DFT results

Formula; Symmetry; System; Functional; Result; measured
copper(I) phosphide (Cu3P); P63/mmc; -; PBEsol; "calculated density 7.502 g/cm3; mean nearest-neighbor separation 2.304 angstrom; a-axis length 4.000 angstrom; cell length c 7.078 angstrom; avg. 1NN shell distance (Cu site) 2.545 angstrom"; Cu3P (Cu3As type, hexagonal): density = 7.15 g/cm³
Hf2CuNi; Amm2; on the lattice of Hf2PtNi; MS0; "density of states N(E) averaged over approximately EF ± 0.2 eV 0.983 states/eV per atom; Fermi velocity averaged over the Fermi surface 2.326 10⁵ m/s"; -